First-principles data

Mg2Cd4SeTe5 (Pmm2) was studied in optB88-vdW, where its calculated widest gap in the density of states around EF equals 0.872 eV and its calculated gap between the highest occupied and lowest unoccupied levels equals 0.872 eV.